| crystal | system | theory | remark | core-level C 1s binding-energy shift (relative to C bonded to H, C and N in gaseous IMe) [eV] |
|---|---|---|---|---|
| CH3-functionalized a-SiO2 with 4.1 Si-CH3 sites per nm² | C atom (bonded to H, C and N; one of 2 alike) of intact adsorbed 1,3-dimethylimidazol-2-ylidene, coverage 0.69 per nm² | HSE06 ΔSCF on r2SCAN+rVV10 geometries | not checked against measurements; one small patch, and a learned potential made the glass | 0.52 |